{"compound": "HgNb2O6", "space_group": "Pbcn, no. 60", "method": "r2SCAN", "volume [Å³/atom]": 12.8}
{"compound": "RaZrSe3", "space_group": "P6_3cm, no. 185", "method": "r2SCAN+rVV10", "volume [Å³/atom]": 29.5}